DFT results

Formula	Case	Functional	Remark	Result
Hf(NMe2)4 adsorbed on β-Si3N4(0001) with 6.0 F and 6.0 NH per nm²	adsorbed as the whole molecule, 0.67 per square nanometre	CCSD(T)-corrected RPA+rSE//r2SCAN+rVV10	not checked against measurements; the cluster correction is less sure than usual	binding energy to the surface (negative if bound) -0.55 eV
AlH3(N(CH3)3) adsorbed on Al/Ni-terminated NiAl(110) precovered with 6.4 Cl per nm²	0.94 nm² of surface per periodic cell	optB88-vdW//rev-vdW-DF2	the same calculation in rev-vdW-DF2 missed its lab check on clean surfaces; the layer rearranges into a higher form than its reference, and a lower one may exist; the search may have missed a lower arrangement of the layer	ΔE_ads (negative for stable adsorption) -2.68 eV; change in adsorbate binding energy from the clean surface (positive = weakened, negative = strengthened) -0.85 eV
CF4 at the mono-H-terminated Si(111) surface, one H per topmost Si	adsorbed as the whole molecule, 0.87 per square nanometre	RPBE-D3//r2SCAN+rVV10	not checked against measurements	binding energy to the surface (negative if bound) -0.09 eV
ClF3 on amorphous SiO2 with 4.1 OH/nm²	adsorbed as the whole molecule, 0.69 per square nanometre	RPBE-D3//r2SCAN+rVV10	the same calculation in r2SCAN+rVV10 missed its lab check; one small patch, and a learned potential made the glass; the surface is metastable, as it has a lower form	binding energy to the surface (negative if bound) -0.55 eV